DFT results

amorphous 3:2:1 indium-gallium-zinc oxide, O atom (bonded to 2 In and 1 Ga; 2.82 Å from the defect) at interstitial H (charge -1; as H on metal; nearest metals Zn at 1.7 Å, In at 1.8 Å, In at 2.6 Å, In at 3.3 Å and Ga at 3.7 Å); r²SCAN (remark: not checked against measurements; a learned potential made the glass; usually not the lowest form at this charge; without the cell's charged background, about 0.2 eV higher per unit of positive charge; with the core hole its sign may differ); initial-state O 1s binding-energy shift (relative to its element's mean in the defect-free film) -0.64 eV; initial-state O 1s binding-energy shift (relative to the same atom without the defect) -0.27 eV
amorphous 2:3:1 indium-gallium-zinc oxide, O atom (bonded to 1 In and 2 Ga; 2.32 Å from the defect) at an O vacancy holding one H (charge -1; as H on metal; the missing O was bonded to 1 In, 2 Ga and 1 Zn; nearest metals Zn at 1.6 Å, Ga at 2.0 Å, Ga at 2.1 Å, In at 2.5 Å and Ga at 2.9 Å); r²SCAN (remark: not checked against measurements; a learned potential made the glass; it may ionize in a larger cell; metals trap two of the electrons, and in HSE06 such forms are almost never as stable as charge +1; without the cell's charged background, about 0.2 eV higher per unit of positive charge; with the core hole its sign may differ); initial-state O 1s binding-energy shift (relative to its element's mean in the defect-free film) 0.08 eV; initial-state O 1s binding-energy shift (relative to the same atom without the defect) 0.54 eV
amorphous 2:1:2 indium-gallium-zinc oxide, O atom (bonded to 1 Ga and 3 Zn; 3.47 Å from the defect) at an O vacancy holding two H (charge +2; as one H on metal and a hydroxyl; the missing O was bonded to 2 In and 1 Zn; nearest metals In at 1.8 Å, Zn at 2.5 Å, Zn at 2.7 Å, In at 2.8 Å and Zn at 3.2 Å); r²SCAN (remark: not checked against measurements; a learned potential made the glass; the structure isn't a minimum in HSE06; includes a lasting rearrangement of the glass; without the cell's charged background, about 0.2 eV higher per unit of positive charge; with the core hole its sign may differ); initial-state O 1s binding-energy shift (relative to its element's mean in the defect-free film) 0.32 eV; initial-state O 1s binding-energy shift (relative to the same atom without the defect) -0.16 eV
amorphous Ga2O3, O atom (bonded to 4 Ga; 3.88 Å from the defect) at interstitial H (charge -1; as a hydroxyl; nearest metals Ga at 2.4 Å, Ga at 2.6 Å, Ga at 2.8 Å, Ga at 2.8 Å and Ga at 2.9 Å); r²SCAN (remark: not checked against measurements; a learned potential made the glass; metals trap two of the electrons; without the cell's charged background, about 0.2 eV higher per unit of positive charge; with the core hole its sign may differ); initial-state O 1s binding-energy shift (relative to its element's mean in the defect-free film) 0.46 eV; initial-state O 1s binding-energy shift (relative to the same atom without the defect) 0.05 eV
amorphous 2:1:3 indium-gallium-zinc oxide, O atom (bonded to 2 In and 2 Zn; 2.66 Å from the defect) at an O vacancy (charge +2; the missing O was bonded to 1 In and 3 Zn; nearest metals Zn at 1.9 Å, Zn at 2.1 Å, In at 2.5 Å, Zn at 2.6 Å and Zn at 3.1 Å); r²SCAN (remark: not checked against measurements; a learned potential made the glass; without the cell's charged background, about 0.2 eV higher per unit of positive charge; with the core hole its sign may differ); initial-state O 1s binding-energy shift (relative to its element's mean in the defect-free film) -0.33 eV; initial-state O 1s binding-energy shift (relative to the same atom without the defect) -0.10 eV
amorphous indium zinc oxide with an atomic In:Zn ratio of 1:2, O atom (bonded to 1 In and 3 Zn; 2.44 Å from the defect) at interstitial H (charge +1; as a hydroxyl; nearest metals Zn at 2.3 Å, Zn at 2.5 Å, Zn at 2.5 Å, In at 2.6 Å and Zn at 2.7 Å); r²SCAN (remark: not checked against measurements; a learned potential made the glass; without the cell's charged background, about 0.2 eV higher per unit of positive charge; with the core hole its sign may differ); initial-state O 1s binding-energy shift (relative to its element's mean in the defect-free film) -0.28 eV; initial-state O 1s binding-energy shift (relative to the same atom without the defect) -0.21 eV
amorphous indium gallium oxide with an atomic In:Ga ratio of 1:5, O atom (bonded to 3 Ga; to 1 In and 3 Ga without the defect; 2.81 Å from the defect) at an O vacancy (charge +2; the missing O was bonded to 3 Ga; nearest metals Ga at 2.1 Å, Ga at 2.5 Å, Ga at 2.8 Å, Ga at 3.1 Å and Ga at 3.2 Å); r²SCAN (remark: not checked against measurements; a learned potential made the glass; without the cell's charged background, about 0.2 eV higher per unit of positive charge; with the core hole its sign may differ); initial-state O 1s binding-energy shift (relative to its element's mean in the defect-free film) -0.17 eV; initial-state O 1s binding-energy shift (relative to the same atom without the defect) 0.17 eV
amorphous InGaZnO4 cooled from the melt at 270 K/ps, O atom (bonded to 1 In, 1 Ga and 2 Zn; 3.82 Å from the defect) at interstitial H (charge +1; as a hydroxyl; nearest metals Ga at 2.4 Å, Zn at 2.5 Å, Ga at 3.2 Å, Ga at 3.3 Å and In at 3.4 Å); r²SCAN (remark: not checked against measurements; a learned potential made the glass; without the cell's charged background, about 0.2 eV higher per unit of positive charge; with the core hole its sign may differ); initial-state O 1s binding-energy shift (relative to its element's mean in the defect-free film) 0.20 eV; initial-state O 1s binding-energy shift (relative to the same atom without the defect) -0.01 eV